* Ru(Me-amd)2(CO)2 adsorbed on Ru(10-11), Me-amd: N,N'-dimethylacetamidinate: rev-vdW-DF2 (remark: some starts fell apart, so it may be short-lived) longest Ru-C bond length within the adsorbate 2.00 Å, longest C-O bond length within the adsorbate 1.21 Å
* Ru(acac)(CO)2 adsorbed on Ru/Si-terminated CsCl-type RuSi(110), acac: acetylacetonate: rev-vdW-DF2 longest Ru-C bond length within the adsorbate 2.00 Å